Simulation summary

Q: What does PET-MAD-S 1.6 (machine-learned potential) give for AgLa2Ba (space group #99)?
A: The lowest optical phonon frequency at Γ (imaginary shown as negative) is 45.82 cm⁻¹.

Task: estimate the DFT-r2SCAN result for AlZr6Ag (space group #123) (in the MgZr6Al lattice).
Answer: DOS within ~0.2 eV of E_F 0.943 states/eV per atom

Task: estimate the DFT-r2SCAN result for AlInSb2 (space group #115).
Answer: V/N 32.2 Å³ per atom

Q: What does HSE06+D3(BJ) give for Au4H4SeS3 (space group Cm) (-1.6% biaxial strain in the (100) plane)?
A: The calculated E_gap is 2.20 eV.

Q: What does HISS give for Sn4S7O (space group #1)?
A: The V/N is 27.5 Å³ per atom.

Q: What does optPBE-vdW give for Hf3TiSn8 (space group P422)?
A: The V/N is 25.2 Å³ per atom.

Q: What does DFT (LDA) give for RhTi2C (space group #194) (in the V2RhC lattice)?
A: The DOS within ~0.2 eV of E_F is 0.451 states/eV per atom.

Task: estimate the DFT (LDA) result for CsTl2BiF6 (space group R3) (remark: doubtful: it includes the strain energy of another functional's geometry).
Answer: ΔH_f -2.28 eV/atom

Task: estimate the DFT-PBEsol result for HP-bismuth oxide ((10-10) biaxial strain, ε = +0.8%).
Answer: lowest optical phonon frequency at Γ (imaginary shown as negative) 41.44 cm⁻¹, orientationally averaged electronic relative permittivity ε_r,∞ 7.630 and directionally averaged long-wavelength refractive index 2.762
Experimentally, unstrained Bi2O3 (monoclinic, P21/c) has a refractive index of 2.45 (at 589 nm, only one index listed).

Task: estimate the DFT-r2SCAN result for TiWSiN (space group #25).
Answer: bulk resistivity at room temperature 33.5 μΩ-cm

Q: What does DFT-HSE06 give for BiBa2K2Sb (space group #115) ((100) biaxial strain, ε_∥ = -2.25%, ε_⊥ = 0)?
A: The calculated E_gap is 1.53 eV.

Task: estimate the DFT-PBEsol result for BaIn2H2 (space group P-3m1).
Answer: C33 42.98 GPa, C44 34.16 GPa, ν_VRH 0.169, longitudinal wave velocity of the polycrystalline aggregate 3.642 km s⁻¹, shear sound speed (polycrystalline) 2.298 km s⁻¹ and Debye temperature (elastic) 276.9 K

Q: What does DFT-r2SCAN give for PdIn (space group Pm-3m) (+1.6% uniaxial strain along [110], other dimensions held) (remark: without LO-TO splitting)?
A: The highest Γ-point phonon frequency is 140 cm⁻¹.

Task: estimate the DFT-r2SCAN result for ThLi2GeSe3S (space group #6).
Answer: electron band mass 0.81 mₑ

Q: What does r2SCAN0 give for beryllium oxide (space group #87) (remark: doubtful: it includes the strain energy of another functional's geometry)?
A: The total energy per atom referenced to the zinc-blende (B3) structure is 97.20 meV atom⁻¹.

Task: estimate the DFT-r2SCAN result for AlCu2Zr (space group #194).
Answer: DOS within ~0.2 eV of E_F 0.349 states/eV per atom

Task: estimate the mBEEF result for IrNaS2 (space group #164).
Answer: V/N 17.5 Å³ per atom

Task: estimate the DFT-r2SCAN result for YVO4 (space group I41/amd).
Answer: lowest optical phonon frequency at Γ (imaginary shown as negative) 92.38 cm⁻¹

Task: estimate the DFT-PBEsol result for ZnAg2Sr (space group #160).
Answer: C13 24.79 GPa, C33 53.29 GPa, C44 13.93 GPa, Drude ħω_p (rms average over x, y and z) 5.765 eV, ab-plane unscreened plasma frequency 6.573 eV and Drude ħω_p (c-axis component) 3.646 eV

Q: What does DFT-r2SCAN give for SnCdCuAgSeS3 (space group #1) ((010) biaxial strain, ε = -3%)?
A: The maximum first-shell bond length around tin is 2.549 angstrom and the out-of-plane strain normal to (010) is 3.770 %.

Q: What does DFT-PBEsol give for zinc-blende BeSe (space group F-43m)?
A: The orientation-averaged phonon thermal conductivity at 300 K is 110.4 W m-1 K-1 and the average κ_L at 300 K (isotopically pure) is 270.6 W m-1 K-1.

Q: What does DFT-PBEsol give for CdMg4S4Se (space group R3m) (remark: without LO-TO splitting)?
A: The highest Γ-point phonon frequency is 385 cm⁻¹.

Task: estimate the DFT-HSE06 result for CsBrF2 (space group #58) ((010) biaxial strain, ε = +1.5%).
Answer: calculated E_gap 5.19 eV

Task: estimate the PET-MAD-S 1.6 (machine-learned potential) result for Al4GaP5 (space group #82).
Answer: C44 62.66 GPa, ν_VRH 0.250, theoretical Vickers hardness (H_v, empirical model) 7.232 GPa, longitudinal wave velocity of the polycrystalline aggregate 7.298 km s⁻¹, shear sound speed (polycrystalline) 4.214 km s⁻¹ and Debye temperature (elastic) 509.1 K

Task: estimate the PBEsol+SOC result for Co5W (space group #189).
Answer: DOS within ~0.2 eV of E_F 1.035 states/eV per atom, largest on-site spin moment 0.855 μ_B and maximum absolute local orbital moment 0.044 μ_B

Q: What does rMS-RPBEl give for AgIrY2C (space group #123)?
A: The DOS within ~0.4 eV of E_F is 0.335 states/eV per atom.

Q: What does DFT-HSE06 give for HgCd3Se4 (space group #160)?
A: The calculated E_gap is 0.88 eV.

Q: What does DFT-r2SCAN give for InAl3P3Bi (space group #156)?
A: The mass density is 4.236 g/cm3, the mean nearest-neighbour (NN) spacing is 2.447 angstrom, the unit cell dimension a is 4.083 angstrom, the c is 13.51 angstrom and the ⟨d_NN⟩ (Bi site, 4-fold coordination) is 2.650 angstrom.

Task: estimate the DFT-r2SCAN result for GaHgSe (space group #187) (remark: doubtful).
Answer: calculated lowest direct bandgap 0.787 eV

Q: What does r2SCAN+SOC give for ZrSbSe (space group #71)?
A: The ΔH_f is -1.08 eV/atom.

Q: What does DFT-PBEsol give for Ag5Hf (space group #123)?
A: The lowest optical phonon frequency at Γ (imaginary shown as negative) is 58.20 cm⁻¹, the basal-plane ρ_e-ph at 300 K is 15.85 μΩ-cm, the e-ph resistivity at 300 K (I ∥ c) is 22.23 μΩ-cm, the λ_e-ph is 0.613 and the electron MFP at 300 K is 8.334 nm.

Task: estimate the OFR2 result for Cu2Ti (space group #129).
Answer: ΔH_f -0.07 eV/atom